DFT results

[DFT-r2SCAN] InGaZnO4 (amorphous, quench rate = 3 K/ps), Ga atom (bonded to 4 O; 3.30 Å from the defect) at an O vacancy holding two H (charge +2; as one H on metal and a hydroxyl; the missing O was bonded to 2 In and 2 Zn; nearest metals In at 2.1 Å, In at 2.1 Å, Zn at 2.2 Å, Zn at 2.5 Å and Ga at 3.4 Å) (remark: such values missed their lab check; a learned potential made the glass): gallium-71 quadrupolar coupling C_Q = 11.4 MHz, η_Q = 0.71
[LAK on r2SCAN geometries] amorphous In-Ga-Zn oxide (In:Ga:Zn = 3:2:1), O atom (bonded to 2 In and 1 Ga; 3.36 Å from the defect) at an O vacancy holding two H (charge 0; as two H on metals; the missing O was bonded to 2 In, 1 Ga and 1 Zn; nearest metals Zn at 1.7 Å, Ga at 2.0 Å, In at 2.8 Å, In at 2.8 Å and In at 3.2 Å) (remark: such values missed their lab check; a learned potential made the glass; includes a lasting rearrangement of the glass): ¹⁷O C_Q = 4.11 MHz
[HSE06-D3(BJ)//r2SCAN+rVV10] bare hexagonal La2O3(0001), reaction La* + 3 HCl(g) + CO(g) → La vacancy holding 3 H + LaCl3(CO)(g) at a top La atom (originally bonded to 6 O), 1.20 nm² cell (remark: not checked against measurements): overall ΔE per removed atom = -1.46 eV
[DFT-r2SCAN] In2O3 in the amorphous state, O atom (bonded to 4 In at 2.10 to 2.28 Å), defect-free, quenched sample 6 (remark: such values missed their lab check; a learned potential made the glass): ¹⁷O C_Q = -2.48 MHz, η_Q = 0.64